First-principles data

Q: What does DFT (r2SCAN) give for Pd6InSb (P4/mmm)?
A: The resistivity times mean free path along worst axis is 45.4 ×10⁻¹⁶ Ω m².

Task: estimate the DFT (r2SCAN) result for Sc2Ni2Rh4P (I4/mmm).
Answer: field gradient Vzz (Sc) -1.02 ×10²¹ V/m², field gradient's asymmetry (Sc) 0.00, quadrupole coupling size (Sc) 5.42 MHz, highest NQR line (Sc) 1.16 MHz, field gradient Vzz (Ni) 2.43 ×10²¹ V/m² and field gradient's asymmetry (Ni) 0.00

Task: estimate the r2SCAN+rVV10 result for SrAg3Sb2 (C2/m).
Answer: states at the Fermi level 0.25 per eV per atom

Q: What does hybrid DFT (HSE06) give for La3NTe3 (C2/m)?
A: The theoretical least direct gap is 2.02 eV, the theoretical band gap with spin-orbit coupling is 1.70 eV and the theoretical least direct gap with spin-orbit coupling is 1.95 eV.

Task: estimate the DFT (r2SCAN) result for delta-K3AlF6.
Answer: gap slope with pressure 129 meV/GPa, theoretical gap slope with log volume -6.01 eV, theoretical least direct gap slope with log volume -6.01 eV and hydrostatic bulk modulus 46.4 GPa

As measured, Ga2S3 (Cc) has a size of the birefringence of 0.0239 (β, monoclinic, single crystal). As measured, Ga2S3 (γ, F-43m) has an electronic permittivity of 5.8 (298 K, infrared reflectivity).
Q: What does r2SCAN shifted to the HSE06 gap give for monoclinic Ga2S3 (Cc)?
A: The refractive index at long wavelengths is 2.34, the electronic permittivity is 5.47, the refractive index at 589 nm is 2.45, the birefringence at long wavelengths is 0.039, the birefringence at 589 nm is 0.041 and the Abbe number is 16.

Task: estimate the DFT (r2SCAN) result for SrCaZn4 (F-43m).
Answer: interband ε2 (0.5 eV) 58, interband ε2 (0.75 eV) 41, interband ε2 (1 eV) 34, interband ε2 (1.25 eV) 44, interband ε2 (1.5 eV) 23 and interband ε2 (2 eV) 7.1

Q: What does DFT (r2SCAN) give for SmRhH6 (R-3m)?
A: The mean Bader charge (Sm) is 2.04 e, the mean Bader charge (Rh) is 0.02 e and the mean Bader charge (H) is -0.34 e.

Q: What does r2SCAN shifted to the HSE06 gap give for Cs2(UO2)2(SeO4)3 (P-42_1m)?
A: The refractive index at long wavelengths is 1.72, the electronic permittivity is 2.96, the refractive index at 589 nm is 1.75, the birefringence at long wavelengths is 0.032, the birefringence at 589 nm is 0.030 and the Abbe number is 39.

Q: What does r2SCAN+U shifted to the HSE06 gap give for SrMn3(P2O7)2 (P2_1/c)?
A: The refractive index at long wavelengths is 1.67, the electronic permittivity is 2.78, the refractive index at 589 nm is 1.68, the birefringence at long wavelengths is 0.013, the birefringence at 589 nm is 0.013 and the Abbe number is 69.

Q: What does DFT (r2SCAN) give for ordered Hf0.5Zr0.5 (Pmma)?
A: The mean interband ε2 from 800 to 2500 nm is 37.

Task: estimate the DFT (r2SCAN) result for Y4CTeSe2 (P2/m).
Answer: interband ε2 (0.5 eV) 26, interband ε2 (0.75 eV) 11, interband ε2 (1 eV) 10, interband ε2 (1.25 eV) 5.6, interband ε2 (1.5 eV) 5.6 and interband ε2 (2 eV) 5.1

Task: estimate the DFT (r2SCAN) result for Ti3GeO8 (C222).
Answer: mean electron effective mass 1.10 m_e

Task: estimate the DFT (r2SCAN) result for LaSc2Pd (P4/mmm).
Answer: net magnetic moment 0.0 μB/atom

Task: estimate the r2SCAN shifted to the HSE06 gap result for AcIrH4 (C2/c).
Answer: theoretical onset above band gap 0.04 eV, onset of direct absorption at 10 per μm 2.59 eV, direct absorption at 589 nm 0.00 per μm and efficiency of an ideal solar cell 0.5 μm thick by direct absorption 16.3 %

Task: estimate the DFT (r2SCAN) result for Y3InB (Pm-3m).
Answer: permittivity at 633 nm (ε1) 3.5 and permittivity at 633 nm (ε2) 9.9